Simulation summary

Q: What does DFT-HSE06 give for antifluorite Rb2O?
A: The calculated band gap is 2.6 eV.

When BeTe (F-43m) at ambient pressure is measured, the band gap is 2.8 eV.
Q: What does mTASK give for wurtzite BeTe (4 GPa)?
A: The calculated band gap is 3.3 eV.